First-principles data

KNaHg2Br6 (11-20) (R-3), 14.2 Å thick / DFT-LDA (remark: doubtful: it includes the strain energy of another functional's geometry) / surface energy: 0.20 J/m2
TiV5 (100) (Cmmm), 8.6 Å thick / r2SCAN meta-GGA / work function: 4.82 eV
Cu2GeSeTe2 (100) (Imm2), 6.4 Å thick / vdW-DF-C09 / work function: 4.80 eV
Ba2RuAlO6 (R-3m), neutral barium vacancy (V_{Ba}) (site 1 of 2), supercell size: 40 atoms, reference: pure elements / r2SCAN meta-GGA (remark: not the ground state) / formation energy: 8.82 eV
CsYZnTe3 (Cmcm), hafnium on the yttrium site (Hf_{Y}), 1 of 6 replaced / MACE-MPA-0+D3(BJ) (machine-learned potential) / substitution energy: 2.08 eV
Mg4Cu5Zn (P4/mmm) / vdW-DF2 (remark: doubtful: it includes the strain energy of another functional's geometry) / formation energy: -0.14 eV/atom
InCoTiSe3 (P21/m) / r2SCAN meta-GGA / density of states within about 0.4 eV of the Fermi level: 0.316 states/eV per atom / spin polarisation near the Fermi level: -23.86 % / largest spin moment on one atom: 1.588 μB
Be2Ge2PAs3 (C2) / HSE06 hybrid DFT / theoretical widest gap near the Fermi level: 1.318 eV / theoretical gap between filled and empty levels: 1.318 eV